According to HSE06 hybrid DFT, NaLiAg2I4 [No. 82] has a calculated band gap of 3.65 eV.

According to r2SCAN meta-GGA, Na3B6O10Br [No. 62] has an E_form of -2.49 eV atom⁻¹.

At the HSE06 hybrid DFT level, Rb2OsO2Br4 [No. 139] shows a calculated min. direct gap of 2.88 eV, a calculated band gap with SOC of 2.88 eV and a calculated lowest direct bandgap including spin-orbit interaction of 2.88 eV.

According to r2SCAN meta-GGA, TaAl4 [I4/m] has an atomic volume of 16.0 Å^3/atom.

According to r²SCAN+rVV10, C14H14Cl2N2O4 [P21] has an atomic volume of 10.2 Å^3/atom.

According to r²SCAN+rVV10, Sc6Bi5Sb [No. 12] has an E_form of -0.90 eV atom⁻¹.

At the r2SCAN meta-GGA level, Sc9MgHf2 [No. 123] shows a D(EF) of 1.00 per eV per atom.

According to r2SCAN meta-GGA, 189Os Mössbauer spectroscopy of Ra2YOsO6 [No. 225] has an Os isomer shift relative to a ¹⁸⁹Ir source of -0.05 mm/s.

According to r²SCAN+rVV10, SrCa8Sb6 [No. 148] has a conduction-band effective mass parallel to the ab plane of 0.70 m_0 and an electron mass parallel to the c-axis of 0.81 m_0.

At the r²SCAN+SOC level, MgCoIn [Pmmm] shows an orbital moment per Co atom (M ∥ c) of 0.097 Bohr magnetons and a m_orb(Co) for M ∥ a of 0.080 Bohr magnetons.

At the r2SCAN meta-GGA level, Ca4AgZn3 [No. 25] shows a maximum ρλ over the transport axes of 23.4 ×10⁻¹⁶ Ω m².

According to r²SCAN+U, Co2O(PO4) [C2/c] has an elastic stiffness constant C44 of 81.2 GPa, an elastic stiffness constant C55 of 86.0 GPa, an elastic stiffness constant C66 of 85.4 GPa, an elastic stiffness constant C15 of -6.4 GPa, an elastic stiffness constant C25 of -6.2 GPa and an elastic stiffness constant C35 of -18.6 GPa.

According to r2SCAN meta-GGA, La9InSn2 [No. 123] has an elastic shear modulus of 24.5 GPa, a modulus of elasticity of 60.9 GPa, a Poisson's ratio (μ) of 0.24, a density of 6.84 g/cc, a modulus of hydrostatic compression of 39.4 GPa and a Ranganathan–Ostoja-Starzewski anisotropy index of 0.30.

At the HSE06 hybrid DFT level, CaAg2PdF6 [No. 12] shows a calculated min. direct gap of 3.37 eV and a calculated band gap with SOC of 3.33 eV.

According to r2SCAN meta-GGA, Sc2Ni3Ga [P63/mmc] (remark: metallic, and in good metals electrons carry most of the heat) has a Pugh's ratio B/G of 2.10, a longitudinal wave speed cL of 5.94 km/s, a vt of 3.20 km/s, an average elastic wave velocity vm of 3.58 km/s, a Debye temperature (ΘD) of 440 K and a minimal lattice thermal conductivity (k_min) of 1.2 W/(m·K).

At the r2SCAN meta-GGA level, RhPtZn3Sn2 [No. 194] shows an atomic volume of 17.8 Å^3/atom.

According to HSE06 hybrid DFT, Cs3RbRe2O8 [No. 12] has a calculated min. direct gap of 2.25 eV.

According to r2SCAN meta-GGA, Ac2MgHfS6 [No. 14] has a 6d-projected electron count per Ac site in the occupied bands of 1.7, a 5f-projected electron count per Ac site in the occupied bands of 0.5, a barycentre of the filled part of the Ac 5f band referenced to the valence band edge Ev of -3.05 eV, a 5d-projected electron count per Hf site in the occupied bands of 2.6, a 3p-projected electron count per S site in the occupied bands of 4.8 and a barycentre of the filled part of the S 3p band referenced to the valence band edge Ev of -1.94 eV.

At the r2SCAN meta-GGA level, Cu2P7 [No. 12] shows a mean Bader basin volume V_Bader of Cu of 14.4 Å^3 and a mean Bader basin volume V_Bader of P of 18.7 Å^3.

At the r2SCAN meta-GGA level, VFe2Pd [No. 123] shows a Js of 0.62 T and a spin polarisation P(EF) of -87 %.

According to r2SCAN meta-GGA, VB [Pnma] has an optical absorption per unit volume of a small spherical particle in water between 400 and 700 nm of 12 μm²/μm³ and an optical absorption per unit volume of a small spherical particle in water between 700 and 1350 nm of 4.5 μm²/μm³.

At the r²SCAN+rVV10 level, ZnC4N4H2S6 [No. 60] shows a hole effective mass along the c axis of 4.8 m_0 and an effective hole mass parallel to a of 8.1 m_0.

According to r2SCAN meta-GGA, VPt [No. 123] has a bare Drude plasma energy of 4.88 eV, a minimum unscreened ħω_p over polarizations of 4.61 eV, a lowest-energy plasmon of 12.21 eV, a solar absorptivity of the opaque material of 39 %, a luminous transmittance of a 10 nm thick film of 11 % and a bandwidth of hyperbolic dispersion of 0.00 eV.

At the r²SCAN+rVV10 level, C4H8Cl2NpO3 [No. 15] shows an absolute local spin moment on Np including SOC of 0.71 Bohr magnetons.